With r²SCAN, we obtain for SnZr2C MAX phase a bulk modulus of 137 GPa. Calculations on P212121 KAs(010) on P63mc ZnO(0001)A with r2SCAN+rVV10 with HSE06 band edges yield a valence offset (film less substrate) of 1.99 eV and a conduction offset (film less substrate) of 0.814 eV.